Formula  Case  Functional  Remark  Result
C4H5NO4²⁻ in aqueous solution  singlet; ligand, in any protonation state: iminodiacetate  B3LYP-D4/C-PCM with 12 explicit outer waters  a structure keeps a stray imaginary mode  mean count of donated hydrogen bonds to outer-sphere water 0.0; average number of HBs accepted from the outer solvating waters 9.7
an O vacancy in a stack of amorphous Al2O3 between TaN(001) electrodes  1.9 Å from the electrode's outer plane at interface 1, at a site bonded to 2 Al + 1 Ta, 8.0×10¹³ per cm²  PBEsol  one site in one model  number of electrons transferred from the defect to the electrode (Bader) 0.68
formation of CH2CN* and CH2* from CH2C(CH2)N* on the Ni/Si-terminated (111) facet of NiSi already carrying 13.0 Si adatoms per nm²  1.16 nm² cell  harmonic transition-state theory on rev-vdW-DF2  this method missed its lab check on clean surfaces' barriers; the surface itself rearranges  log10 of the forward rate constant in s⁻¹ at 200 °C -12.4; log10 of the forward rate constant in s⁻¹ at 300 °C -8.0; log10 of the forward rate constant in s⁻¹ at 400 °C -4.8; log10 of the reverse rate coefficient in s⁻¹ per surface site at 300 °C, for unit coverages of the reacting species -7.4
InF3(01-12)  reaction In* + 3 F* + 2 C2H6(g) → In vacancy + InF(C2H5)2(g) + 2 HF(g) at a top In atom (originally bonded to 6 F), 1.17 nm² cell  r²SCAN+rVV10  this method missed its lab check on which materials etch  overall reaction energy per atom removed 6.52 eV
Si(100)-(2×1):H with one H per dimer atom  reaction butanal → C4H8O(H)* (in which the surface's Si-H bond parts, with what it took from the surface in brackets), 1.18 nm² cell, gas at 10 Pa  transition-state theory on optB88-vdW//r²SCAN+rVV10  r2SCAN+rVV10 missed its lab check on sticking probabilities; with estimated vibrations  log10(net TOF / s⁻¹) at 150 °C, without competing reactions -10.4; log10(net TOF / s⁻¹) at 250 °C, without competing reactions -8.6; log10(net TOF / s⁻¹) at 350 °C, without competing reactions -7.3; log10(net TOF / s⁻¹) at 450 °C, without competing reactions -6.4
Li dissolved interstitially in a-SiCN:H with 21% H  charge +1, mean over cells  r2SCAN  the glass is a bond-switching model; the guest binds to a flaw of the glass in some cells  Bader charge of Li at the start of migration 0.89 e; initial-state total magnetic moment for migration 0 μB; NN distance of Li (initial state, IS, of the migration path) 1.94 angstrom; strain energy of the amorphous host at the initial state of the hop -0.04 eV
the reaction Mo(CO)* → Mo* + CO* on Mo(111)  -  harmonic transition-state theory on optB88-vdW//rev-vdW-DF2  the same calculation in rev-vdW-DF2 missed its lab check on barriers  log10 of the forward rate constant in s⁻¹ at 200 °C 11.1; log10 of the forward rate constant in s⁻¹ at 300 °C 11.3; log10 of the forward rate constant in s⁻¹ at 400 °C 11.5; log10 of the reverse rate coefficient in s⁻¹ per surface site at 300 °C, for unit coverages of the reacting species 9.3
gas-phase dissociative electron attachment e⁻ + GaH2(SiMe3) → GaH(SiMe3) + H⁻  -  PBE0-D3(BJ)//ωB97X-D3(BJ)  not checked against measurements  thermochemical threshold Eth(0 K) 2.57 eV